Computed values

crystal & case & functional & remark & core-level Cl 2p3/2 binding-energy shift (relative to Cl bonded to Si in gaseous SiCl4) [eV] \\
\hline
clean monoclinic HfO2(001) slab & Cl atom (bonded to Si, and to 2 Hf of the surface; one of 2 alike) of intact adsorbed SiCl4, coverage 0.95 per nm² & PBEsol ΔSCF on r2SCAN+rVV10 geometries & not checked against measurements; the surface is metastable, as it has a lower form; at best metastable, as a reacted form is lower & -2.01 \\